Q: What does OFR2 give for monoclinic ordered Zr0.5Ti0.5Te2 (C2/m) (remark: doubtful: it includes the strain energy of another functional's geometry)?
A: The E_f is -0.87 eV/atom.